First-principles data

We ran LDA on KGaSe2 (#15) (remark: doubtful: it relaxed to a cell whose proportions differ from the given one's by over 8%) and found that its conduction-band effective mass is 0.66 mₑ.

We ran PET-MAD-S 1.6 (machine-learned potential) on KBrCl2 (#166) (remark: without LO-TO splitting) and found that its highest Γ-point phonon frequency is 269 cm⁻¹.

We ran r²SCAN on Ni2Ge (#189) and found that its mean atomic volume is 11.7 Å³ per atom.

When LiCuAl2Se4 (#82) is calculated with GGA-PBEsol, the formation energy from the elements is -0.83 eV atom⁻¹.

We ran GGA-PBEsol on HgSbOSe (#5) and found that its hole effective mass (harmonic mean over directions) is 0.668 mₑ, its Hill-averaged shear modulus G_H is 11.31 GPa, its E_VRH is 29.96 GPa, its ν_VRH is 0.324 and its polycrystalline longitudinal sound velocity is 2.293 km s⁻¹.

We ran HSE on NbRuRhAl (#119) (lattice fixed to that of NbRuNiAl) and found that its mean density of states in a window of roughly ±0.2 eV centred on E_F is 0.236 states/eV per atom and its mean Fermi speed is 7.874 10⁵ m/s.

When HfSiO4 (#109) is calculated with GGA-PBEsol (remark: doubtful: the cell and its end members may not have kept one structure), the energy of mixing ΔE_mix (reference states: SiO2 and HfO2, both in space group P42/mnm) is 158.8 meV per atom.

When BiInO3 (#62) is calculated with MACE-MPA-0 (machine-learned potential), the formation energy from the elements is -1.53 eV atom⁻¹.

When Mg4BeSe2Te3 (#44) is calculated with PBEsol+U (remark: doubtful), the hole effective mass (harmonic mean over directions) is 0.478 mₑ.

When ordered Ba0.5Ca0.5N2 (#5) (under biaxial strain of -2% in the (001) plane) is calculated with MS-PBEl, the mean atomic volume is 15.7 Å³ per atom.

When TaWGeSi3 (P4mm) (-1.6% biaxial strain in the (100) plane) is calculated with PET-MAD-S 1.6 (machine-learned potential), the E_strained − E_unstrained is 9.178 meV per atom and the mean biaxial stress (tension positive) is -6.671 GPa.

We ran PET-OMAD-S (machine-learned potential) on KBaSeI (#123) and found that its formation energy from the elements is -1.71 eV atom⁻¹.